ordered MnS0.5Se0.5 in P-6m2, #187, -2% axial strain in the [1-100] direction by LAK -> net spin moment 0.00 μB/atom